Simulation summary

We ran DFT-PBEsol on Co2TeSeS2 [No. 4] (2:2 superlattice) and found that its N(E) within ~0.4 eV of EF is 0.738 states/eV per atom.
We ran WC on In4TeS [Cm] (1 + 1 superlattice) and found that its N(E) within ~0.4 eV of EF is 0.321 states/eV per atom.
We ran MGGAC on Ir4Co3Ni3 [Pmmn] (2 + 2 superlattice) and found that its N(E) within ~0.4 eV of EF is 0.995 states/eV per atom, its spin polarization ratio near the Fermi energy is -20.13 % and its maximum local spin moment is 2.077 μB.
We ran r2SCAN+SOC on InNb2Ta [No. 10] (1:1 superlattice) and found that its N(E) within ~0.4 eV of EF is 0.661 states/eV per atom.